Q: What does SevenNet-l3i5+D3(BJ) (machine-learned potential) give for CaIn2Te4 in I-4?
A: The C11 is 49.46 GPa, the C12 is 18.50 GPa, the C13 is 14.90 GPa, the C33 is 13.13 GPa and the C44 is 3.73 GPa.

When ZnTe (P63mc) is measured, a = 4.31, c = 7.09 Å (hexagonal high-temperature form, high-temperature form, above 430 C). When ZnTe (zincblende, F-43m) is measured, the density is 5.7 g/cm³.
Task: estimate the PBEsol result for wurtzite ZnTe in P63mc.
Answer: crystallographic density Dx 5.725 g/cc, average nearest-neighbour interatomic distance 2.628 Å, lattice parameter along the a axis 4.282 Å, c-axis lattice parameter 7.049 Å and average nearest-neighbor distance at the 4-coordinate Te site 2.629 Å

Task: estimate the r2SCAN result for LiAgFe2O4 (lithium silver iron oxide) in No. 74.
Answer: maximum local spin moment 4.040 μ_B

Task: estimate the r²SCAN+rVV10 result for YScInN3 in P3m1.
Answer: C33 362.8 GPa, C44 97.56 GPa, νH 0.252, aggregate compressional wave velocity VP 7.359 km s⁻¹, vt (polycrystal) 4.239 km s⁻¹ and Debye temperature ΘD from the average sound velocity 599.6 K